Computed values

[r²SCAN with HSE06 band edges] cubic Y2O3, In_Y, substitutional 8a site bonded to 6 O, mean bond length at the site 2.28 Å, chemical-potential limit that minimises the formation energy, μ_In − μ_In(elemental) = -2.98 eV, μ_Y − μ_Y(elemental) = -8.04 eV (remark: not checked against measurements): ΔE_f(q = 0) with the Fermi energy at the VBM = 0.29 eV, ΔE_f(q = -1) with the Fermi energy at the VBM = 5.46 eV, ΔE_f(q = -2) with the Fermi energy at the VBM = 9.91 eV, formation energy ΔE_f with the Fermi level at the center of the bandgap = 0.29 eV
[rev-vdW-DF2 + harmonic transition-state theory] inward transport of hydrogen atoms at the (111)-oriented copper surface, the most weakly bound atom of an adsorbed layer of 15.8 H atoms/nm² (8 per cell), with the others left on the surface, from its most stable site up to 2.15 Å deep to that 2.15 to 4.3 Å deep, no tunneling (remark: not checked against measurements; metastable, as a structure with another adatom moved lies lower; the saddle leads to a state with another adatom moved): common logarithm of the first-order rate constant (s⁻¹) at 200 °C = 10.6, common logarithm of the first-order rate constant (s⁻¹) at 300 °C = 11.1, common logarithm of the first-order rate constant (s⁻¹) at 400 °C = 11.3
[HISS] monoclinic Ga2O3, C_i, total spin moment of 1 μB in the +1 charge state and 0 μB in the 0 charge state, with a metastable structure in the +1 charge state (remark: one charge is never the lowest (negative U); the host also self-traps holes; such values missed their lab check): vertical emission energy for recombination of a valence band hole with the defect in charge state 0 = 2.07 eV, Franck-Condon photoionization energy for hole release from charge +1 = 4.88 eV
[DFT (r2SCAN)] amorphous 3:1:2 indium-gallium-zinc oxide, In atom (bonded to 6 O; 3.06 Å from the defect) at interstitial H (charge +1; as a hydroxyl; nearest metals In at 2.6 Å, In at 2.6 Å, In at 2.7 Å, Ga at 2.8 Å and Ga at 2.9 Å) (remark: such values missed their lab check, which had only other elements; a learned potential made the glass): indium-115 quadrupolar coupling C_Q = -67 MHz, quadrupolar asymmetry parameter η_Q = 0.63
[DD-r²SCAN] alpha-GaN, Re_Ga, lowest-energy structure taken separately for each charge (remark: not checked against measurements): relaxation volume in charge state 0 = 4.4 Å^3, strain derivative of the formation energy in charge state 0 under tensile biaxial strain in the (001) plane = -130 meV/%, ∂E_form/∂ε for [100] uniaxial loading with free lateral relaxation, tensile strain positive, charge 0 = -44 meV/%
[r²SCAN+rVV10] hydrogenated amorphous silicon carbon nitride (SiCN:H) with 39 at.% H (model composition Si36N22C28H54), reaction Si-N + H2 → Si-H + H-N of one molecule with one Si-N bond, for one typical 1.73 Å bond joining the target Si (neighbors: 2 N, 2 C) to the leaving N (neighbors: 1 H, 2 Si, angles to this bond 121° and 123°) (remark: this method missed its lab check on reaction energies; the glass is a bond-switching model): ΔE_rxn (vs. free molecule + empty glass, negative = favourable) = 1.17 eV
[DFT (r2SCAN)] gallium zinc oxide (amorphous, 1 Ga per 2 Zn), O atom (bonded to 3 Ga; 2.58 Å from the defect) at an O vacancy (charge 0; the missing O was bonded to 1 Ga and 2 Zn; nearest metals Ga at 1.5 Å, Zn at 1.6 Å, Zn at 2.0 Å, Ga at 3.1 Å and Zn at 3.6 Å) (remark: such values missed their lab check; a learned potential made the glass): electric quadrupole coupling constant C_Q of the O-17 nucleus = 4.48 MHz, quadrupolar asymmetry parameter η_Q = 0.48
[r²SCAN with half a core hole] amorphous 1:2:1 indium-gallium-zinc oxide, O atom (of a hydroxyl; neighbours In at 2.12 Å (which has 6 O), In at 2.31 Å (6 O); H at 0.967 Å; 0.97 Å from the defect) at interstitial H (charge +1; as a hydroxyl; nearest metals In at 2.7 Å, Ga at 2.9 Å, In at 2.9 Å, Ga at 3.2 Å and Ga at 3.3 Å) (remark: such values missed their lab check; a learned potential made the glass; includes a lasting rearrangement of the glass): ΔE_onset (O K-edge XAS, relative to the same atom without the defect) = 2.05 eV, O K-edge XAS spectral centroid relative to that of the same atom in the absence of the defect = 0.86 eV
[hybrid DFT (HSE06)] P21/c monoclinic phase of HfO2 with Eu dopants at 12.5% of cation sites and charge-neutralizing O vacancies at 3.12% of sites, σ = 0, single SQS configuration, Hf28Eu4O62 (remark: not checked against measurements): min(a_pc, b_pc, c_pc) = 5.183 Å, median of the three pseudocubic lattice parameters = 5.214 Å, longest pseudocubic axis = 5.339 Å
[r²SCAN+rVV10//rev-vdW-DF2] decomposition of adsorbed MoO2I to adsorbed MoOI and adsorbed O on the silicon-terminated (10-11) face of hexagonal MoSi2 (remark: this method puts whole depositions too far uphill): reaction energy relative to isolated adsorbed species, without coadsorbate interactions = -0.05 eV
[harmonic transition-state theory on RPBE//rev-vdW-DF2] surface step Al(C2H5)2* + RuF5* → Al(C2H5)2F* + RuF4* on the aluminum-terminated (100) face of RuAl: lg(k_rev/s⁻¹) at 300 °C, site-normalised, unit coverages = -10.4
[ωB97M-V with measured sublimation enthalpies and rev-vdW-DF2's formation energy of the solid] NbBr5(g) + 13/2 SiH3Cl(g) → NbSi2(s) + 5/4 SiBr4(g) + 13/4 SiH2Cl2(g) + 13/2 H2(g) (remark: this method missed its lab check): ΔH_298K for the reaction = -3.77 eV
[r²SCAN-D4//ωB97X-D3(BJ)] gas-phase dissociative ionization e⁻ + SeMe(CF3) → SeMe⁺ + CF3 + 2 e⁻ (remark: not checked against measurements): 0 K thermochemical limit for the reaction = 11.42 eV
[DD-PBE0] interstitial F in amorphous In-Ga-Zn oxide (In:Ga:Zn = 1:3:6), Fermi level at the conduction band minimum, against ½F2 (remark: a learned potential made the glass; not checked against measurements): formation energy spread (1σ) over sites at charge -1 = 0.32 eV
[scalar-relativistic r²SCAN] isolated neutral Te–Os atom pair, energetically lowest electronic state obtained: ε_HOMO(R = 0.9 Å) = -4.90 eV, ε_HOMO(R = 1 Å) = -5.19 eV, ε_HOMO(R = 1.1 Å) = -5.00 eV, ε_HOMO(R = 1.2 Å) = -4.74 eV, ε_HOMO(R = 1.3 Å) = -4.25 eV, ε_HOMO(R = 1.4 Å) = -4.56 eV
[hybrid DFT (HSE06)] a regular Si-Si bond near the interface of SiO2 on Si(001) (model 3), 1.6 Å into the Si from interface 1, at a site bonded to 1 O + 3 Si (remark: one site in one model; shallow levels aren't counted): single stable charge state over the full range of E_F in the Si gap = 0.00 e